DFT results

Compound & Symmetry & Theory & Result \\
\hline
monoclinic Sr$_3$Ga$_4$Sn$_2$ & C2/m & r²SCAN & bulk modulus 45 GPa \\
Sc2WC3 & Pbam & r²SCAN & calculated band gap with spin-orbit coupling 0.00 eV \\
triclinic C$_{10}$H$_{14}$B$_2$Cl$_4$MnN$_2$O$_4$ & P-1 & r²SCAN+rVV10 & shear modulus 9.0 GPa; Young's modulus 23.8 GPa; Poisson ratio 0.33; density 1.88 g/cm³; hydrostatic bulk modulus 18.5 GPa; universal anisotropy index 7.9 \\
orthorhombic VPd$_2$Au & Cmcm & r²SCAN & sizes of spin moments (with spin-orbit coupling, V) 2.04 μB \\
monoclinic C$_{12}$H$_{12}$Cl$_6$Cu$_2$Zr & P2$_1$/m & r²SCAN+rVV10 shifted to the HSE06 gap & refractive index at 589 nm (along b) 1.93; refractive index at 589 nm (nearly perpendicular to the ab plane) 1.96; refractive index at 589 nm (at 4° from a) 2.03 \\
monoclinic LaRuZn$_{11}$ & C2/m & r²SCAN & absorption of a small sphere in water (400 to 700 nm) 13 μm²/μm³; absorption of a small sphere in water (700 to 1350 nm) 4.3 μm²/μm³ \\
cubic Zr$_4$Co$_7$Ga$_6$ & Im-3m & r²SCAN & field gradient Vzz (Zr) 10.6 ×10²¹ V/m²; field gradient's asymmetry (Zr) 0.15; quadrupole coupling size (Zr) 45.1 MHz; highest NQR line (Zr) 13.5 MHz; field gradient Vzz (Ga) 3.60 ×10²¹ V/m²; field gradient's asymmetry (Ga) 0.04 \\
monoclinic Ta$_2$Nb$_3$ & C2/m & r²SCAN & interband ε2 (0.5 eV) 91; interband ε2 (0.75 eV) 24; interband ε2 (1 eV) 13; interband ε2 (1.25 eV) 12; interband ε2 (1.5 eV) 11; interband ε2 (2 eV) 12 \\
orthorhombic La$_3$SbN$_2$ & Pmmn & r²SCAN & mean Bader charge (La) 1.73 e; mean Bader charge (Sb) -1.69 e; mean Bader charge (N) -1.75 e \\
KBaUBr6 & P-31c & r²SCAN+U & field gradient Vzz (K) 0.43 ×10²¹ V/m²; field gradient's asymmetry (K) 0.00; quadrupole coupling size (K) 0.627 MHz; highest NQR line (K) 0.314 MHz; field gradient Vzz (Ba) 4.54 ×10²¹ V/m²; field gradient's asymmetry (Ba) 0.00 \\
tetragonal SrAgCoF$_6$ & P4$_2$nm & r²SCAN+U & field gradient Vzz (Ag) -4.07 ×10²¹ V/m²; field gradient's asymmetry (Ag) 0.72; field gradient Vzz (Sr) 5.34 ×10²¹ V/m²; field gradient's asymmetry (Sr) 0.55; quadrupole coupling size (Sr) 39.4 MHz; highest NQR line (Sr) 6.40 MHz \\
monoclinic C$_{14}$H$_{20}$FNOS & P2$_1$ & r²SCAN+rVV10 & gap slope with pressure -45.0 meV/GPa; calculated gap slope with log volume 0.49 eV; calculated least direct gap slope with log volume 0.47 eV; hydrostatic bulk modulus 11.0 GPa \\
tetragonal La$_2$MnPt$_3$Si$_4$ & P-4m2 & r²SCAN & calculated band gap 0.00 eV \\
monoclinic NaLa$_2$OsO$_6$ & P2$_1$/c & r²SCAN & elastic constant (C11) 187 GPa; elastic constant (C12) 96.8 GPa; elastic constant (C13) 74.7 GPa; elastic constant (C22) 164 GPa; elastic constant (C23) 77.5 GPa; elastic constant (C33) 196 GPa \\
orthorhombic GaCrS$_3$ & Pnma & r²SCAN & electron mass (along b) 2.5 m_e; electron mass (along a) 4.8 m_e; electron mass (along c) 5.1 m_e \\
tetragonal Cs$_2$SbI$_5$ & I4mm & r²SCAN+rVV10 & quadrupole coupling size (Sb) 136 MHz; highest NQR line (Sb) 40.7 MHz \\
PbCePuO2 & I4mm & r²SCAN & formation energy -2.60 eV per atom \\
monoclinic KCuCoCl$_5$ & C2/c & r²SCAN+U+rVV10 & formation energy -1.20 eV per atom \\
Cs5ScO4 & Pmmn & r²SCAN+rVV10 & distance to the next valence band 0.00 eV \\
Rb3K3HgBr8 & R-3m & r²SCAN with spin–orbit coupling & valence spin splitting 0.00 meV; valence spin splitting coefficient α 0.00 eV Å; conduction spin splitting 0.00 meV; conduction spin splitting coefficient α 0.00 eV Å \\
monoclinic Rb$_2$Pu$_2$ZrS$_6$ & C2/m & r²SCAN+rVV10 & formation energy -1.92 eV per atom \\
FeScIrO6 & P-31c & r²SCAN+U & electron mass (in the ab plane) 1.1 m_e; electron mass (along c) 0.88 m_e \\
tetragonal La$_2$NiAuN & P4/mmm & r²SCAN & interband ε2 (0.5 eV) 39; interband ε2 (0.75 eV) 23; interband ε2 (1 eV) 20; interband ε2 (1.25 eV) 17; interband ε2 (1.5 eV) 13; interband ε2 (2 eV) 15 \\
monoclinic AgGeF$_5$ & C2/c & r²SCAN & elastic constant (C44) 14.2 GPa; elastic constant (C55) 28.5 GPa; elastic constant (C66) 3.4 GPa; elastic constant (C15) 9.2 GPa; elastic constant (C25) -2.7 GPa; elastic constant (C35) 14.0 GPa \\
Ti5Co & P63/mmc & r²SCAN & states at the Fermi level per eV per atom of its element (Ti 3d) 1.12; states at the Fermi level per eV per atom of its element (Co 3d) 0.45 \\
orthorhombic CaLaON & Pmma & r²SCAN & r2SCAN gap without the coupling 1.65 eV \\
orthorhombic Y$_7$Ni$_2$Te$_2$ & Imm2 & r²SCAN & magnetic moment 0.08 μB per atom \\
rhombohedral SrAl$_2$Sb$_2$O$_7$ & R32 & r²SCAN & electrons per atom (filled shells, O 2p) 5.2; band centre from the valence band top (filled shells, O 2p) -2.58 eV \\
tetragonal Cs$_2$KMnF$_6$ & I4/mmm & r²SCAN+U & elastic constant (C11) 63.4 GPa; elastic constant (C12) 34.2 GPa; elastic constant (C13) 20.3 GPa; elastic constant (C33) 73.2 GPa; elastic constant (C44) 15.5 GPa; elastic constant (C66) 22.2 GPa \\
PbCuTe2O7 & Pbcm & r²SCAN & electron mass (along c) 0.98 m_e; electron mass (along a) 1.2 m_e; electron mass (along b) 18 m_e \\
orthorhombic Zr$_3$PdPt$_2$ZnIn$_2$ & Amm2 & r²SCAN & electrons per atom (filled shells, Zn 3d) 9.9; band centre from the Fermi level (filled shells, Zn 3d) -7.24 eV; electrons per atom (filled shells, In 5s) 1.1; band centre from the Fermi level (filled shells, In 5s) -6.28 eV; electrons per atom (filled shells, In 5p) 2.5; band centre from the Fermi level (filled shells, In 5p) -2.92 eV \\
monoclinic PbIn$_2$I$_2$Br$_2$ & C2/m & r²SCAN+rVV10 & electron mass (along b) 0.27 m_e; electron mass (at 11° from a) 0.68 m_e; electron mass (at 11° from the normal to the ab plane) 1.8 m_e \\